Calculated properties

| formula | symmetry | functional | remark | E_f [eV/atom] | experiment |
|---|---|---|---|---|---|
| ordered MnAl0.5In0.5 | P4/mmm | RPA@PBEsol | doubtful: it includes the strain energy of another functional's geometry | 0.06 | - |
| C12H10Cl2ZnN2O4 | P-1 | r2SCAN+D3(BJ) | - | -0.47 | - |
| Mn2PdNi6 | C2/m | GGA-PBEsol | - | -0.02 | - |
| ordered Hf0.5Ti0.5MoSi2 | Pmm2 | PET-OMat-S (machine-learned potential) | - | -0.35 | - |
| Zn3GeS4 | Pmm2 | GGA-PBEsol | - | -0.57 | - |
| ZrNi7 | P-6m2 | r²SCAN | - | -0.10 | - |
| CuBiS2 | I-42d | LDA | doubtful: it includes the strain energy of another functional's geometry | -0.24 | CuBiS2 (Pnma): formation enthalpy -138.2 kJ/mol, or -0.3581 eV/atom (298 K, EMF) |
| Cu2ZnGeS4 | Ama2 | r²SCAN | - | -0.47 | - |
| Hf2PtSe4Te2 | Cm | r2SCAN+D3(BJ) | - | -1.01 | - |
| ordered Sn2ZnSe2.5Te0.5 | P3m1 | GGA-PBEsol | - | -0.31 | - |
| PbGaBO4 | Pnma | revTPSS | doubtful: it includes the strain energy of another functional's geometry | -1.90 | - |
| ordered BaN3Br0.5Cl0.5 | Pm | MS0 | doubtful: it includes the strain energy of another functional's geometry | -0.92 | - |
| CaZn2S3 | C2/m | PET-OMat-S (machine-learned potential) | - | -1.01 | - |
| ordered RbTa0.75Nb0.25O3 | Im-3m | SevenNet-0 (machine-learned potential) | - | -2.54 | - |
| ordered In0.25Ga0.375Al0.375P | P3m1 | PBEsol+D3 | doubtful: it includes the strain energy of another functional's geometry | -0.38 | - |
| Ba2AlO4 | I4/mmm | GGA-PBEsol | - | -2.66 | - |
| RhIn2 | Fmmm | PET-OMat-S (machine-learned potential) | - | -0.31 | - |
| Y3RuPb3Ge2 | P-62m | optB88-vdW | - | -0.36 | - |
| LuFeNS | P4/mmm | r²SCAN | not the ground state | -0.98 | - |
| ordered Hf0.5Zr0.5C | P3m1 | WC | doubtful: it includes the strain energy of another functional's geometry | -0.94 | - |
| Ge2Bi2S2Te3 | R3m | rev-vdW-DF2 | - | -0.19 | - |
| CuNiCo2O4 | P2/m | r²SCAN | - | -1.10 | - |
| ordered Mg0.5Cd0.5Te0.25Se0.75 | Cm | GGA-PBEsol | - | -0.81 | - |
| LaLuO3 | P3m1 | SevenNet-0 (machine-learned potential) | - | -3.51 | - |